Calculated properties

Formula	Space group	Theory	States at the Fermi level [per eV per atom]
CsCdH	Cmcm, orthorhombic	r²SCAN+rVV10	0.17